CoCu6Al3 (P3m1), Li substituting for Cu (site 5 of 6), 4.17% Li by DFT (r2SCAN) → N(E) within ~0.4 eV of E_F 0.336 states/eV per atom, degree of spin polarisation around E_F -15.26 %, total magnetic moment per cell 4.955 μB, maximum atom-resolved spin moment 1.449 μB
Sr4Cd2BiSb3 (Cm) by vdW-DF-cx (remark: doubtful: it includes the strain energy of another functional's geometry) → formation energy per atom -0.89 eV/atom
tetragonal HfZrTi2Pd4Cu4Al4 (I-42m) by AM05 → calculated electronic band gap 0.00 eV
rhombohedral Ti8CN4 (R-3m), neutral interstitial Ar atom, calculated in a cell of 26 atoms by HSEsol → N(E) within ~0.4 eV of E_F 0.403 states/eV per atom
A15 Mo3Pt (Pm-3n) by hybrid DFT (HSE06) → N(E) within ~0.4 eV of E_F 0.798 states/eV per atom
monoclinic NiVO4(001) surface (C2/m), t_film = 18.0 Å by r2SCAN+rVV10 → net magnetic moment μ 0.17 μ_B/atom
tetragonal La2Sc2Bi2P (I4/mmm) by PET-MAD-S 1.6 (machine-learned potential) → C44 13.16 GPa, Poisson's ratio ν_H in the Hill approximation 0.300, polycrystalline longitudinal elastic wave velocity v_l 3.776 km/s, transverse acoustic velocity v_T in polycrystalline form 2.018 km/s, Debye temperature Θ_D from the average sound velocity 219.0 K
hexagonal MoPt3Pd3(0001) surface (P63/m), t_film = 6.7 Å by r2SCAN+rVV10 → N(E) within ~0.2 eV of E_F 0.723 states/eV per atom